DFT results

Compound, Space group, Case, Theory, Remark, Incompressibility [GPa], measured
ordered MgCl1.5Br0.5, P3m1, -, PET-MAD-S 1.6+D3(BJ) (machine-learned potential), -, 25, -
B2 CdAg, -, -, r2SCAN meta-GGA, -, 88, -
MoCrAlC, P63mc, -, MACE-MPA-0 (machine-learned potential), -, 182, -
Cd7S5Se2, I-4m2, -, Stillinger-Weber (force field), -, 59, -
ordered Sn0.5Ge0.5Pb3, Amm2, -, MACE-MPA-0 (machine-learned potential), doubtful: it relaxed to a cell whose proportions differ from the given one's by over 8%, 30, -
sodium bismuth sulfide, R-3m, at a pressure of 4.5 GPa, PBE+D3, -, 62, -
cubic barium stannate, -, -, CHGNet 0.3.0 (machine-learned potential), -, 119, "bulk modulus 145.87 GPa (cubic, ceramic, 298 K, about 95% dense, derived from measured E and G)"
PdCuCoSn, Pmm2, -, PET-OMat-S (machine-learned potential), -, 125, -
Si2CSn, Pmm2, -, PET-OMat-S (machine-learned potential), -, 90, -
ReZn, Pm-3m, -, DFT (PBEsol), -, 247, -
BaAl2, Fd-3m, -, r2SCAN meta-GGA, -, 44, -
CdCoO2, P-4m2, -, DFT (PBE), not the ground state, 114, -